Calculated properties

With DFT (r2SCAN), we obtain for cubic In2Sr6O (Fm-3m, no. 225) (under uniaxial strain of +0.5% in the [111] direction) a density of states within about 0.2 eV of the Fermi energy of 1.125 states/eV per atom, a strain energy of 0.138 meV per atom and a uniaxial stress (tension positive) of 0.270 GPa.
Calculations on tetragonal CuGe4Se3Te2 (I4mm, no. 107) (4 GPa) with DFT-LDA yield a density of states within about 0.2 eV of the Fermi energy of 0.384 states/eV per atom.
With DFT (PBEsol), we obtain for RbPrSe2 (R-3m) (at 2 GPa) (remark: doubtful) a density of states within about 0.2 eV of the Fermi energy of 2.108 states/eV per atom.
With LDA+SOC, we obtain for tetragonal SbSO (I4/mmm, no. 139) (6 GPa) a density of states within about 0.2 eV of the Fermi energy of 0.108 states/eV per atom.
With DFT (r2SCAN), we obtain for orthorhombic Pb4PdPtCa2 (Amm2, no. 38) a density of states within about 0.2 eV of the Fermi energy of 0.373 states/eV per atom.
With hybrid DFT (HSE06), we obtain for hexagonal PdFeS2 (P-6m2, no. 187) (-3% [0001] uniaxial strain, lateral dimensions fixed) a density of states within about 0.2 eV of the Fermi energy of 0.314 states/eV per atom, a spin polarization ratio near the Fermi energy of 34.17 % and a maximum atom-resolved spin moment of 2.619 Bohr magnetons.
With WC+SOC, we obtain for orthorhombic Sc3AsSeS (Imm2, no. 44) a density of states within about 0.2 eV of the Fermi energy of 0.470 states/eV per atom.
Calculations on monoclinic In3Pd3Ni4 (P2/m, no. 10) (in the Ni4Cu3In3 lattice) with DFT (r2SCAN) yield a density of states within about 0.2 eV of the Fermi energy of 0.606 states/eV per atom.
With DFT (PBEsol), we obtain for tetragonal Np (neptunium) (P4/nmm, no. 129) (biaxial ε_∥ = +3.6%, (001) plane) a density of states within about 0.2 eV of the Fermi energy of 2.761 states/eV per atom, a mean magnitude of the group velocity on the Fermi surface of 1.729 10⁵ m/s, a strain energy of 61.41 meV per atom and a mean in-plane stress σ_∥ (positive = tensile) of 12.68 GPa.
Calculations on monoclinic WPbSSe3 (Pm, no. 6) with LAK yield a density of states within about 0.2 eV of the Fermi energy of 0.219 states/eV per atom.
Calculations on tetragonal InTlIr4U4 (P4/m, no. 83) (biaxial ε_∥ = +2.25%, (001) plane) with DFT-LDA yield a density of states within about 0.2 eV of the Fermi energy of 2.014 states/eV per atom, a spin polarization ratio near the Fermi energy of 35.26 % and a maximum atom-resolved spin moment of 0.500 Bohr magnetons.
Calculations on tetragonal HgPbSi2P4 (I-4, no. 82) with DFT (PBEsol) yield a density of states within about 0.2 eV of the Fermi energy of 0.192 states/eV per atom.
Calculations on hexagonal Ru3YB2 (P6/mmm, no. 191) (in the URu3B2 lattice) with DFT (r2SCAN) yield a density of states within about 0.2 eV of the Fermi energy of 0.608 states/eV per atom.
Calculations on rhombohedral Ge3Si3C4 (R3m, no. 160) (2 GPa) with r²SCAN+rVV10 yield a density of states within about 0.2 eV of the Fermi energy of 0.198 states/eV per atom.
With r²SCAN+rVV10, we obtain for rhombohedral Al2Zr5C2N (R-3m, no. 166) a density of states within about 0.2 eV of the Fermi energy of 0.322 states/eV per atom.
With hybrid DFT (HSE06), we obtain for A15 PtCr3 a density of states within about 0.2 eV of the Fermi energy of 1.079 states/eV per atom.
With DFT (r2SCAN), we obtain for cubic Rh3V (Pm-3m, no. 221) (+2.4% biaxial (111) strain at constant perpendicular cell length) a density of states within about 0.2 eV of the Fermi energy of 0.601 states/eV per atom, a mean magnitude of the group velocity on the Fermi surface of 4.807 10⁵ m/s, a strain energy of 30.81 meV per atom and a mean in-plane stress σ_∥ (positive = tensile) of 14.38 GPa.
Calculations on orthorhombic Pt4Pd2Ge3 (Amm2, no. 38) (under uniaxial strain of +2% in the [010] direction) with r²SCAN+rVV10 yield a density of states within about 0.2 eV of the Fermi energy of 0.220 states/eV per atom.
With r²SCAN+rVV10, we obtain for ZnTi2N MAX phase (+1.12% [0001]/[11-20] shear strain) a density of states within about 0.2 eV of the Fermi energy of 0.492 states/eV per atom.
With r²SCAN+rVV10, we obtain for cubic PtNiCr6 (Pm-3, no. 200) a density of states within about 0.2 eV of the Fermi energy of 1.401 states/eV per atom.
With DFT (PBEsol), we obtain for hexagonal Ir6WTa (P-6m2, no. 187) (biaxial ε_∥ = +1%, (0001) plane) a density of states within about 0.2 eV of the Fermi energy of 0.455 states/eV per atom, a strain energy of 6.270 meV per atom and a mean in-plane stress σ_∥ (positive = tensile) of 7.138 GPa.
With DFT (r2SCAN), we obtain for BaSrTiRuO6 (F-43m) (+1.5% uniaxial strain along [111]) a density of states within about 0.2 eV of the Fermi energy of 0.217 states/eV per atom, a spin polarization ratio near the Fermi energy of -100 %, a maximum atom-resolved spin moment of 1.252 Bohr magnetons, a strain energy of 2.232 meV per atom and a uniaxial stress (tension positive) of 3.828 GPa.
With SCAN, we obtain for tetragonal PdPtHf4 (P4/mmm, no. 123) (biaxial ε_∥ = +1.5%, (001) plane) a density of states within about 0.2 eV of the Fermi energy of 0.510 states/eV per atom.
Calculations on tetragonal Ge3C2 (I-4m2, no. 119) (4 GPa) with GFN1-xTB (tight binding) yield a density of states within about 0.2 eV of the Fermi energy of 0.306 states/eV per atom.